DFT results

[Band-to-band tunnelling model with HSE06 gap and PBE momentum matrix elements] 10 µm of 3C-BN, doped to 1e16 cm⁻³ (remark: an upper limit): log10 of the tunnelling current at breakdown = -20 A/cm²
[Quantum ESPRESSO (PBE)] cubic (3C) BP layer with a thickness of 20 µm and a doping density of 2 × 10¹⁵ cm⁻³ (remark: an upper limit): log10 of the tunnelling current at breakdown = -20 A/cm²
[VASP (PBE)] 10 µm of 4H-C, doped to 1e16 cm⁻³ (remark: an upper limit): log10 of the tunnelling current at breakdown = -20 A/cm²
[band-to-band tunnelling in the simulated diode, from HSE06-matched PBE bands] 1.7 µm of GaP, doped to 1e15 cm⁻³ (remark: an upper limit): log10 of the tunnelling current at breakdown = -20 A/cm²
[Quantum ESPRESSO (PBE)] 2H-SiC with a thickness of 6 µm and a doping density of 1 × 10¹⁶ cm⁻³ (remark: an upper limit): log10 of the tunnelling current at breakdown = -20 A/cm²